Calculated properties

Within LDA (VWN), Sn3PtS8 in P-3m1, trigonal (remark: doubtful: it includes the strain energy of another functional's geometry) is found to have an energy of mixing from SnS2 and PtS2 in the P-3m1 structure of -20.30 meV/atom.